Calculated properties

PBE gives a thin film exposing the (110) face of RuHf (~9 Å thick) a lattice constant a of 3.241 Å, a unit-cell edge length b of 4.584 Å, a mean distance to the closest neighbouring atom of 2.740 Å and a vertical height h between the lowest and highest atoms of 6.884 Å. PET-OMAD-S (machine-learned potential) gives NbTa3 (Fm-3m, cubic) an average volume per atom of 17.6 Å^3/atom. PBEsol predicts that SnGeSi6O16 (C2, monoclinic) has a crystallographic density Dx of 2.779 g/cm³, a mean distance to the closest neighbouring atom of 1.642 Å, a lattice constant a of 15.94 Å, a unit-cell edge length b of 7.174 Å, a c lattice constant of 7.194 Å and an interaxial angle β in the conventional cell of 116.5 °. PBE predicts that the (010) In3PAsSb surface (Imm2, orthorhombic) (thickness t = 6.5 Å) (remark: doubtful: the gap is so narrow that the bands may be crossed or inverted) has a theoretical lowest direct bandgap of 0.688 eV. PBEsol gives the (11-20) KAsF6 surface (R-3, rhombohedral) (thickness t = 7.4 Å) a theoretical lowest direct bandgap of 5.312 eV. PBEsol predicts that AlGa3In2N6 (P3m1, trigonal) has a Hill shear modulus of 82.57 GPa, a Hill Young's modulus EH of 212.5 GPa, a C11 of 279.3 GPa and a C12 of 110.7 GPa. PBEsol predicts that the (001) rock-salt HfC surface (thickness t = 9.2 Å) has a mean distance to the closest neighbouring atom of 2.253 Å, a film thickness measured between the outermost atomic centers of 6.923 Å and a minimum nearest-neighbour distance of 2.210 Å. PBEsol+D3 gives an ultrathin sheet of tolbachite (CuCl2) (2-layer) an IP of 6.34 eV. PBE gives the neutral Sb vacancy (V_Sb) (next to 1 Al and 3 Ga) in Al3GaAsSb3 (R3m, rhombohedral) (32-atom supercell) a theoretical highest occupied to lowest unoccupied eigenvalue gap of 0.000 eV. PBE predicts that CuAu-ordered GaAlAs2 has an average volume per atom of 23.8 Å^3/atom. PBE+D3(BJ) predicts that an ultrathin sheet of Sb2Se2Te (R3m, rhombohedral) (2-layer) (remark: doubtful) has an electron affinity χ of 5.02 eV. PBEsol predicts that the (100) Ta2Se surface (P4/nmm, tetragonal) (thickness t = 6.7 Å) has a work function of 4.03 eV. PBE predicts that O-site As (As_O) (next to 2 Rh and 1 Ru) in RhRuO4 (P2_1/c, monoclinic) (doped with 6.25% arsenic) has an average DOS within approximately ±0.4 eV of the Fermi level of 0.582 states/eV per atom. PBE+D3(BJ) predicts that an ultrathin sheet of NbOI2 (C2, monoclinic) (2-layer) has an energy of cleavage of 0.30 J/m2. r2SCAN+D3(BJ) predicts that Ge-site As (As_Ge) (site 4 of 5) in Sn3Ge5 (Pmc2_1, orthorhombic) (doped with 10% arsenic) has an average DOS within approximately ±0.4 eV of the Fermi level of 0.156 states/eV per atom. PET-OMat-S+D3(BJ) (machine-learned potential) gives the neutral Hf vacancy (V_Hf) (site 1 of 2) in ZrHf3O8 (I-42m, tetragonal) (24-atom supercell, elemental reference states) an energy of formation of 16.69 eV.